At the r²SCAN+rVV10 level, a free-standing (101) film of 8 cation layers cut from polar orthorhombic (Pca21) ZrO2 (polar axis c, with 2 × (O replaced by 2 F) on each face per 37 Å² cell) (remark: not checked against measurements; it may have no barrier to the lower form; only metastable) shows a mean bond length of F bound to 1 cation (at the polarization's positive face) of 1.89 Å, a mean Bader charge of F bound to 1 cation (at the polarization's positive face) of -0.68 e, an avg. F bond length (F CN = 2, positive polar face) of 2.18 Å, a ⟨q_Bader⟩ of F_2c at the positive polar surface of -0.77 e, an avg. O bond length (O CN = 3, positive polar face) of 2.10 Å and a ⟨q_Bader⟩ of O_3c at the positive polar surface of -1.29 e.